Simulation summary

* Hf<sub>2</sub>RuIn (space group P4/mmm): DFT (r2SCAN) Bader partial charge averaged over Hf sites 1.26 e, Bader partial charge averaged over Ru sites -1.68 e, Bader partial charge averaged over In sites -0.84 e
* GdYCu<sub>2</sub>O<sub>4</sub> (space group P-3m1): DFT (r2SCAN) formation energy relative to the convex hull 23 meV/atom, crystal binding energy relative to isolated atoms 5.95 eV atom⁻¹, mass density 5.80 g/cm^3
* V<sub>2</sub>Pd<sub>6</sub>Pt (space group C2/m): DFT (r2SCAN) mean V Bader volume 10.0 Å³, mean Pd Bader volume 15.7 Å³, mean Pt Bader volume 17.7 Å³
* SrRuIr<sub>2</sub>Ga<sub>4</sub> (space group R-3m): DFT (r2SCAN) Ru 4d orbital occupancy per atom 7.5, ruthenium 4d band centre (filled states only, Fermi level at zero) -2.24 eV, Ir 5d orbital occupancy per atom 8.1, iridium 5d band centre (filled states only, Fermi level at zero) -2.61 eV, Ga 4s orbital occupancy per atom 1.1, gallium 4s band centre (filled states only, Fermi level at zero) -6.92 eV
* CaIr<sub>3</sub>Ge<sub>7</sub> (space group R-3c): DFT (r2SCAN) PDOS(E<sub>F</sub>) of calcium 3d orbitals per eV per atom of Ca 0.17, PDOS(E<sub>F</sub>) of iridium 5d orbitals per eV per atom of Ir 0.22, PDOS(E<sub>F</sub>) of germanium 4s orbitals per eV per atom of Ge 0.036, PDOS(E<sub>F</sub>) of germanium 4p orbitals per eV per atom of Ge 0.22
* Sr<sub>4</sub>AlSb<sub>4</sub> (space group P4<sub>2</sub>/nmc): r2SCAN+rVV10 (remark: metallic, and in good metals electrons carry most of the heat) B/G ratio 2.19, compressional wave velocity 3.64 km/s, shear wave velocity 1.94 km/s, average sound velocity 2.17 km/s, characteristic Debye temperature Θ 198 K, glass limit of κ<sub>lat</sub> 0.39 W m⁻¹ K⁻¹
* Hf<sub>3</sub>Au<sub>4</sub> (space group I4/mmm): DFT (r2SCAN) calculated E<sub>g</sub>^SOC 0.00 eV
* HfCo4Ir (space group F-43m): DFT (r2SCAN) unscreened free-carrier plasma energy ħω_p 3.21 eV, lowest plasmon frequency 17.58 eV, localised surface plasmon Q factor (−ε<sub>1</sub>/ε<sub>2</sub>) for 633 nm light 0.26, solar-weighted absorptance of an optically thick sample 37 %, luminous transmittance of a 10 nm thick film 23 %, mean imaginary part of the interband dielectric function from 800 to 2500 nm 62
* Co<sub>2</sub>Te<sub>3</sub>O<sub>7</sub>(SeO<sub>3</sub>) (space group Pnma): hybrid DFT (HSE06) calculated electronic band gap 3.79 eV
* LaMnN<sub>3</sub> (space group C2/m): DFT (r2SCAN) maximum spin moment within an atomic sphere 2.63 Bohr magnetons
* Sr<sub>2</sub>Ni<sub>3</sub>AuSb<sub>4</sub> (space group P-4m2): DFT (r2SCAN) CIE 1976 lightness 68, colour parameter a* 4, colour coordinate b* 1, chroma C* 4
* Sr<sub>5</sub>Mg<sub>2</sub>Sb<sub>5</sub>F (space group Cmcm): r2SCAN+rVV10 bulk elastic modulus 41 GPa